We ran B2GP-PLYP-D3(BJ)//ωB97X-D3(BJ) on the gas-phase EI fragmentation PtOF₂ + e⁻ → [PtOF]⁺ + F + 2e⁻ (remark: not checked against measurements; spin-contaminated) and found that its thermochemical threshold energy at 0 K is 13.74 eV.

We ran B2GP-PLYP-D3(BJ)//ωB97X-D3(BJ) on the gas-phase dissociative ionization e⁻ + InMe(SiH3) → In(SiH3)⁺ + CH3 + 2 e⁻ (remark: not checked against measurements) and found that its thermochemical threshold energy at 0 K is 8.24 eV.

We ran B2GP-PLYP-D3(BJ)//ωB97X-D3(BJ) on the dipolar dissociation (DD) channel e⁻ + FeH₂(CO)₄ → H⁻ + [FeH(CO)₄]⁺ + e⁻ (gas phase) (remark: not checked against measurements; the double hybrid and the other functionals disagree) and found that its thermochemical threshold energy at 0 K is 11.17 eV.

When F⁺ fragment ion production via e⁻ + ZrH₂F₂ → ZrH₂F + F⁺ + 2e⁻ in the gas phase is calculated with PBE0-D3(BJ)//ωB97X-D3(BJ) (remark: not checked against measurements), the thermochemical threshold energy at 0 K is 24.20 eV.

We ran B2GP-PLYP-D3(BJ)//ωB97X-D3(BJ) on gas-phase negative ion formation via e⁻ + IrI(CO)₃ → Ir(CO)₃⁻ + I (remark: not checked against measurements) and found that its thermochemical threshold energy at 0 K is 0.31 eV.

We ran r2SCAN-D4//ωB97X-D3(BJ) on the gas-phase dissociative electron attachment e⁻ + HfF2Cl → HfF2⁻ + Cl (remark: not checked against measurements) and found that its thermochemical threshold energy at 0 K is 4.52 eV.

When the gas-phase dissociative electron attachment e⁻ + Mg(vinyl)Cl → Mg(vinyl) + Cl⁻ is calculated with r2SCAN-D4//ωB97X-D3(BJ) (remark: not checked against measurements), the thermochemical threshold energy at 0 K is 1.25 eV.

We ran r2SCAN-D4//ωB97X-D3(BJ) on the N⁺ + C + 2e⁻ channel of gas-phase CN electron ionization (parent molecule: cyano radical) (remark: not checked against measurements) and found that its thermochemical threshold energy at 0 K is 22.38 eV.

We ran r2SCAN-D4//ωB97X-D3(BJ) on gas-phase negative ion formation via e⁻ + CCl₂I → CCl₂ + I⁻ (remark: not checked against measurements) and found that its thermochemical threshold energy at 0 K is -1.18 eV.

We ran B2GP-PLYP-D3(BJ)//ωB97X-D3(BJ) on the gas-phase DEA pathway of W(CO)₄(PF₃) with W(CO)₄⁻ as the ionic fragment and PF₃ as the neutral fragment (remark: not checked against measurements) and found that its thermochemical threshold energy at 0 K is -0.05 eV.

We ran PBE0-D3(BJ)//ωB97X-D3(BJ) on the gas-phase dissociative electron attachment e⁻ + TiCl2Br → TiClBr + Cl⁻ (remark: not checked against measurements) and found that its thermochemical threshold energy at 0 K is 0.92 eV.

We ran ωB97M-V//ωB97X-D3(BJ) on electron ionization of gaseous As(SH)₂ with neutral loss of As(SH) to leave SH⁺ and 2 free electrons (remark: not checked against measurements) and found that its thermochemical threshold energy at 0 K is 12.92 eV.

We ran r2SCAN-D4//ωB97X-D3(BJ) on the gas-phase dissociative ionization e⁻ + SnH2(tBu) → SnH2⁺ (as loosely held pieces) + tBu + 2 e⁻ (remark: not checked against measurements) and found that its thermochemical threshold energy at 0 K is 9.06 eV.

We ran PBE0-D3(BJ)//ωB97X-D3(BJ) on the EI fragmentation CuCl + e⁻ → Cl⁺ + Cu + 2e⁻ in the gas phase (remark: not checked against measurements) and found that its thermochemical threshold energy at 0 K is 16.59 eV.

We ran PBE0-D3(BJ)//ωB97X-D3(BJ) on OH⁻ formation from gaseous Zr(OH)₂ by electron-induced ion-pair dissociation, leaving Zr(OH)⁺ (remark: not checked against measurements; a ground state's spin is unsure) and found that its thermochemical threshold energy at 0 K is 9.91 eV.

We ran B2GP-PLYP-D3(BJ)//ωB97X-D3(BJ) on the gas-phase dissociative ionization e⁻ + Ge(OH)(dmamp) → Ge(dmamp) + OH⁺ + 2 e⁻ (dmamp: 1-dimethylamino-2-methyl-2-propoxo) (remark: not checked against measurements) and found that its thermochemical threshold energy at 0 K is 17.37 eV.

When the gas-phase dissociative electron attachment e⁻ + MoSF3 → MoF3⁻ + S is calculated with B2GP-PLYP-D3(BJ)//ωB97X-D3(BJ) (remark: not checked against measurements; a ground state's spin is unsure), the thermochemical threshold energy at 0 K is 2.81 eV.

We ran CCSD(T)//ωB97X-D3(BJ) on the gas-phase dissociative ionization e⁻ + AlMe2(OMe) → AlMe(OMe) + CH3⁺ + 2 e⁻ (remark: not checked against measurements) and found that its thermochemical threshold energy at 0 K is 13.33 eV.

When the gas-phase dissociative ionization e⁻ + GeMe3(OtBu) → GeMe2(OtBu) + CH3⁺ + 2 e⁻ is calculated with PBE0-D3(BJ)//ωB97X-D3(BJ) (remark: not checked against measurements), the thermochemical threshold energy at 0 K is 13.26 eV.

When the gas-phase dissociative ionization e⁻ + GaMe(OEt) → Ga(OEt)⁺ + CH3 + 2 e⁻ is calculated with ωB97M-V//ωB97X-D3(BJ) (remark: not checked against measurements), the thermochemical threshold energy at 0 K is 9.64 eV.

When the gas-phase dissociative ionization e⁻ + SiMe2(NCO) → SiMe(NCO)⁺ + CH3 + 2 e⁻ is calculated with PBE0-D3(BJ)//ωB97X-D3(BJ) (remark: not checked against measurements), the thermochemical threshold energy at 0 K is 10.69 eV.

We ran PBE0-D3(BJ)//ωB97X-D3(BJ) on electron ionization of gaseous YCl₃(OH₂) with neutral loss of YCl₃ to leave H₂O⁺ and 2 free electrons (remark: not checked against measurements) and found that its thermochemical threshold energy at 0 K is 13.55 eV.

When the gas-phase EI fragmentation HfClBr + e⁻ → [HfCl]⁺ + Br + 2e⁻ is calculated with r2SCAN-D4//ωB97X-D3(BJ) (remark: not checked against measurements), the thermochemical threshold energy at 0 K is 11.57 eV.

We ran r2SCAN-D4//ωB97X-D3(BJ) on the gas-phase dissociative electron attachment e⁻ + InMe(dmp) → InMe⁻ + dmp (dmp: 3-dimethylaminopropyl) (remark: not checked against measurements) and found that its thermochemical threshold energy at 0 K is 1.19 eV.

We ran PBE0-D3(BJ)//ωB97X-D3(BJ) on the gas-phase DEA pathway of As(SH)₃ with As(SH)₂⁻ as the ionic fragment and SH as the neutral fragment (remark: not checked against measurements) and found that its thermochemical threshold energy at 0 K is 0.77 eV.

When the gas-phase dissociative ionization e⁻ + Y(MeCp)3 → Y(MeCp)2 + MeCp⁺ + 2 e⁻ is calculated with B2GP-PLYP-D3(BJ)//ωB97X-D3(BJ) (remark: not checked against measurements; a ground state's spin is unsure), the thermochemical threshold energy at 0 K is 12.07 eV.

When the dipolar dissociation (DD) channel e⁻ + TiBr₂ → Br⁻ + [TiBr]⁺ + e⁻ (gas phase) is calculated with ωB97M-V//ωB97X-D3(BJ) (remark: not checked against measurements), the thermochemical threshold energy at 0 K is 7.96 eV.

When the EI fragmentation CaH + e⁻ → H⁺ + Ca + 2e⁻ in the gas phase is calculated with r2SCAN-D4//ωB97X-D3(BJ) (remark: not checked against measurements), the thermochemical threshold energy at 0 K is 15.66 eV.

When the gas-phase dissociative electron attachment e⁻ + CH3CF2 → CF2⁻ + CH3 (parent molecule: 1,1-difluoroethyl radical) is calculated with CCSD(T)//ωB97X-D3(BJ) (remark: not checked against measurements), the thermochemical threshold energy at 0 K is 2.34 eV.

When the gas-phase dissociative ionization e⁻ + MoCp2Me → MoCpMe + Cp⁺ + 2 e⁻ is calculated with B2GP-PLYP-D3(BJ)//ωB97X-D3(BJ) (remark: not checked against measurements), the thermochemical threshold energy at 0 K is 12.62 eV.

We ran r2SCAN-D4//ωB97X-D3(BJ) on the gas-phase EI fragmentation MgI₂ + e⁻ → [MgI]⁺ + I + 2e⁻ (remark: not checked against measurements) and found that its thermochemical threshold energy at 0 K is 10.86 eV.

We ran PBE0-D3(BJ)//ωB97X-D3(BJ) on the gas-phase dissociative electron attachment e⁻ + SbO2 → SbO + O⁻ (remark: not checked against measurements) and found that its thermochemical threshold energy at 0 K is 1.67 eV.